DFT results

Calculations on CaCd2ZnTe4 in I-4 with HISS+SOC yield a theoretical lowest direct bandgap of 2.073 eV.

Calculations on CoMoCu in P4/nmm with EAM (force field) yield a volume per atom of 13.4 Å³/atom.

With r²SCAN, we obtain for ordered Ga0.75Al0.25P in Amm2 a min. optical phonon freq. at Γ (imag. as negative) of 83.68 cm-1, an average lattice thermal conductivity at 300 K of 52.01 W/m·K and an average κ_L at 300 K (isotopically pure) of 53.70 W/m·K.

With SCAN+rVV10, we obtain for Tl6WO12 in R-3 a volume per atom of 13.5 Å³/atom.

With LDA, we obtain for Mg3Rh2Au in Cmmm a volume per atom of 14.9 Å³/atom.

With r²SCAN, we obtain for PbSc2GeO6 in R3 a theoretical electronic band gap of 2.78 eV.

With OFR2, we obtain for In2GaP3 in R3 a volume per atom of 23.5 Å³/atom.

Calculations on CaPtAs in P-6m2 with PBEsol+SOC yield an E_form of -0.98 eV atom⁻¹.

With optPBE-vdW, we obtain for LaC in I4/mmm an electronic DOS in a window of about ±0.4 eV centered on the Fermi energy of 0.720 states/eV per atom.

With SG4, we obtain for YPd7 in Fm-3m a Poisson's ratio (Voigt–Reuss–Hill average) of 0.352, a longitudinal sound speed in the polycrystalline material of 4.693 km/s, a transverse acoustic velocity v_T in polycrystalline form of 2.243 km/s and a θ_D^el of 300.9 K.

Calculations on TiRu2RhAl2 in P4mm with PET-OMat-S (machine-learned potential) yield a bulk modulus B_0 of 194 GPa.

With r2SCAN+D3(BJ)+SOC, we obtain for aluminium nitride a theoretical electronic band gap of 4.88 eV. Experimentally, AlN (P63mc) has a band gap of 6.2 eV (adamantine, 300 K).

Calculations on V2Mn in I4/mmm (biaxially strained by -0.5% in the (110) plane) with HISS yield a theoretical electronic band gap of 0.00 eV.

Calculations on BeZn4Se2Te3 in Cm with HSE06 yield a min. optical phonon freq. at Γ (imag. as negative) of 49.22 cm-1.

With r²SCAN, we obtain for Mg6Se2TeS3 in P1 a conduction-band effective mass of 0.24 m_0.

Calculations on CaPdNiP2 in I-4m2 (+2.4% [001] uniaxial strain) with GGA-PBEsol yield a volume per atom of 15.2 Å³/atom.

With GGA-PBEsol, we obtain for YRuPO in P4/nmm an intrinsic resistivity at 300 K of 52.3 micro-ohm cm.

Calculations on GeAs2 in Pa-3 with MACE-MPA-0 (machine-learned potential) yield a volume per atom of 21.6 Å³/atom.

Calculations on ScTiInAl in I4/mmm with HSE06 yield a net magnetic moment μ of 0.49 μB/atom.

With HSEsol, we obtain for Ba4BiTe2Br in I4/mmm a theoretical electronic band gap of 0.93 eV.

With r²SCAN, we obtain for Cs2AgTaSe4 in Fddd (+2% [010] uniaxial strain) a theoretical lowest direct bandgap of 2.537 eV.

Calculations on TiSn3S7Se in R3m with PET-OMat-S (machine-learned potential) yield a volume per atom of 23.9 Å³/atom.

With MACE-MPA-0 (machine-learned potential), we obtain for MgB2GeN4 in I-42m a volume per atom of 8.7 Å³/atom.

Calculations on Sr2ZnTe2F2 in P-4m2 with WC yield an E_form of -2.28 eV atom⁻¹.